Calculated properties

| Crystal | Space group | System | Functional | Remark | Result |
|---|---|---|---|---|---|
| In3Ga5P7As | Pmm2 | Al atom occupying a Ga lattice site (Al(Ga)) (site 4 of 5), 1 in 10 | MACE-MPA-0 (machine-learned potential) | - | substitution energy -0.36 eV |
| (100) KNa2VO4 surface | I-42m | 11.5 Å film | DFT (PBEsol) | - | surface energy γ 0.46 J/m² |
| (110) MnRuNiGa surface | F-43m | 8.3 Å film | DFT (PBEsol) | - | calculated electronic band gap 0.00 eV |
| (010) Ca2Mg3Au2Ga surface | Cm | 8.7 Å film | r2SCAN meta-GGA | doubtful | electronic DOS in a window of about ±0.2 eV centered on the Fermi energy 0.563 states/eV per atom |